First-principles data

- amorphous SiO<sub>2</sub> surface model (OH coverage = 4.1 nm⁻²), band of the C-C stretch of CH bonded to two C and Hf (one mode per cell) at the reacting site before the step O-H* + (O)2Hf(C5H5)(NMe2)* → (O)3Hf(C5H5)* + HNMe2 (earlier: HfCp(NMe2)3 binds at O-H and loses NMe2 as HNMe2, then the grafted group loses NMe2 as HNMe2 to another O-H), A<sub>cell</sub> = 1.5 nm²: rev-vdW-DF2 (remark: such values missed their lab check in r2SCAN+rVV10; one small patch, and a learned potential made the glass) vibrational frequency in the harmonic approximation 1123 cm-1
- bare ruthenium (0001) substrate, band of the Si-H stretch of SiH bonded to three Ru (one mode per cell) at the reacting site before the step SiH2* → SiH* + H* (earlier: SiH4 dissociates at its bond to H, then the fragment gives H to the face), A<sub>cell</sub> = 1.0 nm²: rev-vdW-DF2 (remark: such values missed their lab check in r2SCAN+rVV10; one H had left the Si atom beforehand, which the equation doesn't show) vibrational frequency in the harmonic approximation 2088 cm-1
- β-Si<sub>3</sub>N<sub>4</sub>(0001) with NH<sub>2</sub> and NH coverages of 6.0 and 6.0 nm⁻², band of the Si-N stretch of NH2 bonded to Si (mixed with the motion of the slab's own bonds; 3 modes per cell) at the reacting site after the step N-H* + Hf(MeCp)2Me(OMe) → N-Hf(MeCp)2(OMe)* + CH4, A<sub>cell</sub> = 1.5 nm²: r2SCAN+rVV10 (remark: such values missed their lab check in r2SCAN+rVV10; the product may have lower forms) intensity-weighted mean harmonic frequency 855 cm-1, harmonic frequency with H replaced by D 811 cm-1
- (10-10) surface of AlN with one NH<sub>2</sub> group bonded to each outermost aluminum and one hydrogen atom to each outermost nitrogen, band of the antisymmetric Al-N stretch of NH bonded to three Al (9 modes per cell), A<sub>cell</sub> = 0.9 nm²: PBEsol intensity-weighted mean harmonic frequency 645 cm-1
- elemental silicon, B<sub>Si</sub>-Cr<sub>i</sub> complex, charge +1, Cs but nearly C3v symmetry, local vibrational mode: the 2nd highest of 2: HSE06 at r2SCAN's lattice harmonic vibrational frequency (64-site supercell, single k-point) 555 cm-1
- amorphous InGaZnO<sub>4</sub> surface model (OH coverage = 6.9 nm⁻²), band of the bend of OH bonded to Ga (the higher in wavenumber of 2 such; one mode per cell) at the reacting site before the step O-H* + SiMe3(NMe2) → O-SiMe3* + HNMe2, A<sub>cell</sub> = 1.2 nm²: PBEsol (remark: such values missed their lab check in r2SCAN+rVV10; one small patch, and a learned potential made the glass) vibrational frequency in the harmonic approximation 1018 cm-1
- tetragonal tin(II) oxide, K<sub>Sn</sub>-H<sub>i</sub> complex, charge 0, C1 but nearly Cs symmetry, local vibrational mode: the 2nd highest of 3, a bend or wag of H across its bond to O: RPBE at r2SCAN's lattice (remark: the structure may be metastable in r2SCAN) vibrational frequency in the harmonic approximation 1000 cm-1
- bare molybdenum (110) substrate, gain peak (mostly the wag of CH2 bonded to C and two Mo) in the infrared difference spectrum (after less before, reacting groups only, field normal to the surface, 20 cm-1 line width) of the step Et* → CH2=CH2* + H* (earlier: Et is adsorbed alone), A<sub>cell</sub> = 1.1 nm²: r2SCAN+rVV10 (remark: such values missed their lab check in r2SCAN+rVV10; the product may have lower forms) vibrational frequency in the harmonic approximation 1038 cm-1
- hydroxylated α-Al<sub>2</sub>O<sub>3</sub>(0001) surface with 15.3 bridging OH groups per nm², band of the C-C stretch of CH3 bonded to C (one mode per cell) at the reacting site after the step O-SiMe3* + ZnEt2 → O-ZnEt* + SiMe3Et (earlier: SiMe3(NMe2) binds at O-H and loses NMe2 as HNMe2), A<sub>cell</sub> = 1.4 nm²: r2SCAN+rVV10 (remark: such values missed their lab check in r2SCAN+rVV10; the product may have lower forms) vibrational frequency in the harmonic approximation 1008 cm-1, harmonic frequency with H replaced by D 881 cm-1
- gallium mononitride, Sc<sub>Ga</sub>-N<sub>i</sub> complex, charge -1, C1 symmetry, local vibrational mode: the highest of 5, an asymmetric N-N-Ga stretch: RPBE at r2SCAN's lattice (remark: the structure may be metastable in r2SCAN) vibrational frequency in the harmonic approximation 1086 cm-1
- cubic yttrium sesquioxide (Ia-3), Si<sub>Y</sub>-Zr<sub>Y</sub> complex, charge -1, C1 symmetry, local vibrational mode: the 2nd highest of 2 found about its light atoms, mainly a stretch of O-Si: PBEsol at r2SCAN's lattice (remark: its lab check passed, but had no case like this) vibrational frequency in the harmonic approximation 671 cm-1
- bare iridium (111) substrate, band of the Ir-H stretch of IrH bonded to 9 Ir (one mode per cell) at the reacting site after the step OH* → O* + H* (earlier: OH is adsorbed alone), A<sub>cell</sub> = 1.0 nm²: rev-vdW-DF2 (remark: such values missed their lab check in r2SCAN+rVV10; the product may have lower forms) vibrational frequency in the harmonic approximation 2134 cm-1
- o-hafnium(IV) oxide (Pca2<sub>1</sub>), Va<sub>Hf</sub>-H<sub>i</sub> complex, charge -1, C1 symmetry, local vibrational mode: the 3rd highest of 3, mainly a stretch of O-O: r2SCAN (remark: its lab check passed, but had no case like this) vibrational frequency in the harmonic approximation 852 cm-1, harmonic LVM frequency with the defect's ¹⁶O replaced by ¹⁸O 826 cm-1, ω<sub>harm</sub> (¹⁶O → ¹⁸O at an O 1.49 Å from the defect O) 830 cm-1
- 4H-SiC(0001), with one H on each top Si atom, band of the antisymmetric Hf-N stretch of N bonded to two C and Hf (mixed with the rock of CH3 bonded to N; symmetric N-C stretch of CH3 bonded to N; 2 modes per cell) at the reacting site after the step Si-H* + Hf(NMe2)4 → Si-Hf(NMe2)3* + HNMe2, 1.0 nm² cell: PBEsol (remark: the product may have lower forms) intensity-weighted mean harmonic frequency 530 cm-1
- gallium monoarsenide, Si<sub>As</sub>-Te<sub>As</sub> complex, charge 0, Cs symmetry, local vibrational mode: the 2nd highest of 3: PBEsol at r2SCAN's lattice harmonic vibrational frequency (64-site supercell, single k-point) 392 cm-1